First-principles data

## ordered HgS0.5Se0.25Te0.25 in Amm2
PET-OMat-S (machine-learned potential) results
B_0: 42 GPa

## ordered In0.75Ga0.25As0.25P0.25Sb0.5 in Amm2
PET-MAD-S 1.6+D3(BJ) (machine-learned potential) results
B_0: 53 GPa

## Ti2RuNi2Al5 in P4/mmm
PBEsol results
B_0: 146 GPa

## Sn2BiSb3Te8 in R3m
rVV10 results
B_0: 36 GPa

## Sc2SbSe in C2/m
PET-MAD-S 1.6 (machine-learned potential) results
B_0: 68 GPa

## TiCu9 in C2/m
EAM (force field) results
B_0: 92 GPa

## La3Ni4Si2 in C2/m
PBEsol results
B_0: 87 GPa

## La5PbSiO12 in C2
r2SCAN results
B_0: 131 GPa

## Sc3RuPd2 in P4/mmm
PET-OMAD-S (machine-learned potential) results
B_0: 121 GPa

## Ag2SiTe3 in Cc
PBEsol results
B_0: 47 GPa

## CeAu4ZnGa in I-4m2
PBEsol results
B_0: 124 GPa

## TaNbMoP3 in Cm
PBEsol results
B_0: 216 GPa

## SrCuBiS3 in P21/m
MACE-MPA-0+D3(BJ) (machine-learned potential) results
B_0: 54 GPa

## La2Pd2Au3 in C2/m
PET-OMAD-S (machine-learned potential) results
B_0: 99 GPa

## Sc4Ni3PtSe14 in R-3m
PET-OMat-S (machine-learned potential) results
B_0: 82 GPa

## SrYCuSe3 in Cmcm
PET-OMAD-S (machine-learned potential) results
B_0: 49 GPa